According to HSE06, the (11-20) surface of ordered AlP0.5Sb0.5 (R3m) (slab thickness = 8.2 Å) has a calculated band gap of 1.5 eV.
At the HLE16 level, the (11-20) surface of Ba2H3I (P-3m1) (slab thickness = 8.9 Å) shows a calculated band gap of 3.4 eV.